Computed values

rhombohedral TiNb2Ta2C5 (No. 160), substitutional vanadium impurity at the niobium site (site 2 of 2), on 1 of 8 sublattice sites / r²SCAN+SOC (remark: doubtful: it includes the strain energy of another functional's geometry) / energy of substitution: 0.59 eV